Computed values

zinc orthostannate in P4_122, #91, F-on-O substitution, Wyckoff site 8d, coordinated by 3 Zn and 1 Sn at an average distance of 2.04 Å by HSE => dNN(F–Sn) at q = +1 2.13 angstrom, off-center displacement of F (charge state +1) 0.13 angstrom